First-principles data

| compound | method | mean atomic volume [Å^3/atom] |
|---|---|---|
| NiAs-type AlP | GFN1-xTB (tight binding) | 17.6 |